DFT results

Crystal & System & Method & Remark & Result \\
\hline
reactant complex of the gas-phase reaction Mo(cyclo[CH2CHCHCHCHCHCH])(CO)2 + Si(CH3)(OSiH3)3 → Mo(cyclo[CH2CHCHCHCHCHCH])(Si(OSiH3)3)(CH3)(CO)2 & singlet; second reactant: a molecular model of a methyl; surface modeled: a low-k organosilicate & ωB97X-D3(BJ) & - & Mayer bond order (MBO) of the additional C–Si bond linking the reactants 0.13; net Hirshfeld charge on the first reactant moiety 0.24 e \\
transition state of the gas-phase reaction HfCpCl3 + cyclo[CH2SiH2CH2SiH2] → Hf(CH2SiH2CH2SiH2(cyclo[CHCHCHCHCH]))Cl3 & singlet path; second reactant: a molecular model of a carbosilane ring of two Si; surface modeled: a low-k organosilicate & ωB97X-D3(BJ) & another of the model's groups binds in the highest saddle, which may lie too low & Mayer bond order (MBO) of the additional C–Si bond linking the reactants 0.28 \\